Calculated properties

Compound, Space group, Case, Method, Remark, Result
gaseous Ir(O2CH), -, name: (formato)iridium, binary-encounter-Bethe (BEB) theory on G0W0 levels//ωB97X-D3(BJ), not checked against measurements; a ground state's spin is unsure, σ_max (total electron-impact ionization) 13.1 Å²; electron energy at the peak of the ionisation cross section 78 eV
β-ZrF4(100) with one ZrF4 adunit, -, "ligand transfer F* + HBr → Br* + HF, which hands Br to the added Zr atom (originally bonded to 6 F), 1.54 nm^2 surface supercell", RPBE//r²SCAN+rVV10, not checked against measurements, energy of the deepest minimum found relative to the separated reactants 0.00 eV; reaction energy from the most strongly bound state found to the separated products 0.39 eV
amorphous Ga-Zn oxide (Ga:Zn = 5:1), -, "O atom (bonded to 2 Ga and 1 Zn; 2.19 Å from the defect) at an O vacancy (charge 0; the missing O was bonded to 3 Ga and 1 Zn; nearest metals Ga at 1.4 Å, Ga at 1.8 Å, Zn at 2.6 Å, Ga at 2.8 Å and Ga at 3.5 Å)", HSE06 on r²SCAN geometries, such values missed their lab check; a learned potential made the glass; includes a lasting rearrangement of the glass, NQCC C_Q for ¹⁷O 5.72 MHz
monoclinic Ga2O3, -, "vacancy-Mg pair (Va_Ga–Mg_Ga), 4-fold O-coordinated Ga site (mean distance 1.84 Å) and 6-fold O-coordinated Ga site (mean distance 2.00 Å), total magnetic moment 2 μB for q = -2 and 1 μB for q = -3, metastable configuration for q = -2", hybrid DFT (HSE06), "the pair isn't bound at some charges; an unsure charge correction; the carrier changes its orbital on the way; the host also self-traps holes; its two charges lie on unlike sites; such barriers missed their lab check, and real ones can be far lower", Marcus barrier height for hole trapping at the defect with charge -3 0.06 eV
Si, -, "Li-Pt pair (Li_i–Pt_Si), charge -1, spin 1, about Cs symmetry, nucleus: Li with 1 Pt at 2.45 Å and 9 Si at 2.45 to 2.77 Å, part of the defect, 2.45 Å from the atom with the most spin", PBEsol on HSE06 geometries, the ground state is unsure; sensitive to the k-mesh, ⁷Li isotropic hyperfine coupling constant 1.18 MHz; axial component b of the ⁷Li hyperfine tensor (A∥ = A_iso + 2b) 0.26 MHz; nuclear quadrupole coupling constant of lithium-7 0.16 MHz; integrated spin magnetization in the atom's Voronoi volume 0.026 electrons
bare rutile SnO2(110), -, "ordered monolayer of the carboxylic acid C12H24O2 (R-COOH → RCOO* + H*, R = undecyl, H* on a surface anion)", rev-vdW-DF2, "not checked against measurements; sensitive to the slab's thickness; a small difference, which magnifies errors; at one density or more, not every molecule is bonded to the surface; at one density or more, protons moved, so the layer isn't quite the equation's product", grafting energy per additional molecule between grafting densities of 3.11 and 4.66 nm⁻² (negative = favourable) -1.8 eV
RuO2, #136, "N_i diffusion, resting configuration: N substitutes for O and expels it, in 1 bar NH3 + 1 bar H2, ideal dilute solution without compound formation", RPBE + harmonic transition-state theory on rescaled r²SCAN geometries and vibrations, "not checked against measurements; run without spin, though r2SCAN would give the crystal moments", common logarithm of the permeability coefficient in atoms per metre per second at 100 °C -56.1; common logarithm of the permeability coefficient in atoms per metre per second at 400 °C -20.3; common logarithm of the permeability coefficient in atoms per metre per second at 800 °C -3.5
cubic Y2O3, -, "Ge-for-Y substitution (Ge_Y), Y site surrounded by 6 O atoms averaging 2.28 Å away, m_tot(q = -1) = 0 μB, m_tot(q = -2) = 1 μB, q = -1 not in its ground-state configuration", hybrid DFT (HSE06), the host also self-traps holes; such energies were too low in their lab check, "vertical optical emission energy, defect to valence band, charge -2 before capture 3.43 eV"
low-cristobalite SiO2(101) with 4.9 F per nm², -, "ligand transfer F* + B(OCH3)3 → OCH3* + BF(OCH3)2, which hands OCH3 to a top Si atom (originally bonded to 3 O and 1 F), 1.63 nm^2 surface supercell", r²SCAN+rVV10, -, bond length of the newly formed O–Si bond in the product state 1.60 Å
gas-phase protolysis MoHCp(CO)3 + HCOOH → MoH(HCOO)(CO)3 + CpH, -, -, ωB97M-V//ωB97X-D3(BJ), this method missed its lab check on activation energies, singlet TS enthalpy relative to isolated reactants (T = 298 K) 176.2 kJ/mol
"ZrO2:La,Cl (antipolar Pbca, La = 3.12% of cations, Cl = 1.56% of anions)", -, "zero stress, one Zr31LaO63Cl special quasirandom structure (SQS)", DFT-PBEsol, not checked against measurements, energy relative to the polar o-phase (Pca2_1) -13.5 meV per formula unit
H_O in a-InYO (In:Y = 5:1), -, "site-averaged, EF at the CBM, relative to ½O2 and ½H2", DFT (r2SCAN), a learned potential made the glass; not checked against measurements, defect formation energy E^f[X^q] for q = +1 3.26 eV
"substrate-free Hf0.5Zr0.5O2 film with a thickness of 6 cation layers, cut parallel to the (111) plane of the polar Pca21 crystal", -, "polar axis c, Hf and Zr in alternate planes, 1×2 cell, with 2 × (OH⁻ added on the positive face and H⁺ added on the negative face), doped with 1 Si for Hf per 91 Å² cell, dopants in the outermost cation layer at the polarization's positive face", r²SCAN on r²SCAN+rVV10 geometries, not checked against measurements; includes a lasting rearrangement of the host, "reaction energy for Si doping from alpha-cristobalite, expelling monoclinic-phase HfO2 0.805 eV per Si"
"bare Ge(100), with buckled dimers (p(2×2))", -, "surface Ge atom (bonded to 3 Ge, and to Si of the adsorbate; 0.4 Å below the adsorbate-free surface's top heavy atom) beside the adsorbed product of the step SiH2(NEt2)2 → SiH2(NEt2)* + NEt2*, coverage 0.78 per nm²", PBEsol ΔSCF on r²SCAN+rVV10 geometries, "its lab check passed, but had no case like this; a 3p hole stands in for the 3d one; the product may have lower forms", "Ge 3d5/2 BE (vs. E_vac of the adsorbate-free surface, one-point calibration to experiment) 33.57 eV; Ge 3d5/2 core-level shift with respect to the substrate line -0.25 eV"
hydroxylated m-HfO2(001) (7.6 bridging OH nm⁻²), -, "reaction O-H* + Zr(NMe2)4 → O-Zr(NMe2)3* + HNMe2 (first ligand exchange), slab area 1.06 nm² per cell", RPBE//r²SCAN+rVV10, not checked against measurements; crowded by its periodic images, energy of adsorption of the unreacted species (exothermic taken as negative) 1.54 eV
Nb2N, #162, "dissolved Cr, element-rich limits at μi = μi(pure element) or where a vacancy formation energy reaches zero, other compounds neglected", DFT (r2SCAN), not checked against measurements, "Nb-rich equilibrium activation enthalpy of interstitial diffusion, with its most stable site as the zero of energy 4.92 eV; N-rich equilibrium activation enthalpy of interstitial diffusion, with its most stable site as the zero of energy 6.50 eV"